## Zn₂RuTi₃ (101) surface (P4/mmm), d_slab = 8.8 Å
HISS results
computed band-gap energy: 0.00 eV

## Cd3Hg2SeTe4 (R3m)
r2SCAN+D3(BJ)-ATM results
V/N: 33.6 Å3/atom

## AlCuIrHf (F-43m), vanadium at the hafnium position, 1-in-8 replacement
mBEEF results
N(E) within ~0.4 eV of EF: 0.531 states/eV per atom

## Cd₄BeTe₅ (I-4), gold at the cadmium position, 1-in-12 replacement
mBEEF results
remark: doubtful: it includes the strain energy of another functional's geometry
substitution energy E_sub: 1.42 eV